With PBEsol+DMFT, we obtain for Fe_Al^0 in Fe2Ir4GaAl (space group P4/mmm) (periodic cell with 32 atoms) a largest lasting magnetic moment of any d shell in the paramagnetic regime of 2.887 μ_B and a maximum short-time (τ = 0) d-shell moment of 3.033 μ_B.
Calculations on V_Pt^0 (6-fold site) in La3Rh2Pt7 (space group C2/m) (36 atoms per supercell, pure elements as reference) with MACE-MPA-0 (machine-learned potential) yield a defect formation enthalpy ΔHf of 1.97 eV.